First-principles data

Calculations on the L10 CuNi(100) surface (terminated by half a layer of Ni over Cu) with r2SCAN yield an outward relaxation of surface Ni atoms relative to the slab center of -0.18 Å.
Calculations on the (010) surface plane of Co₂B (dicobalt boride) (Fddd) (terminated by Co over Co₂B₂) with r2SCAN yield an outward relaxation of surface Co atoms relative to the slab center of -0.17 Å.
With r²SCAN+U, we obtain for the Fe₅P₄O₁₆(011̄) surface (P1̄) (terminated by FeO over O) an outward relaxation of surface O atoms relative to the slab center of 0.13 Å and an outward relaxation of surface Fe atoms relative to the slab center of -0.46 Å.
Calculations on the AlCuPt₂(001) surface (P4/mmm) (terminated by half a layer of CuAl over 2 Pt) with r2SCAN yield an outward relaxation of surface Cu atoms relative to the slab center of -0.24 Å and an outward relaxation of surface Al atoms relative to the slab center of -0.31 Å.